Computed values

MoNb2B2 in P4/mbm by r²SCAN → bulk modulus B 274 GPa
ZrAgCsS3 in P21/m by r²SCAN → bulk modulus B 34 GPa
AlZn2AgTe4 in I-42m by r²SCAN+rVV10 → bulk modulus B 51 GPa
RbCaAl3Si5O16 in P3 by r²SCAN+rVV10 → bulk modulus B 60 GPa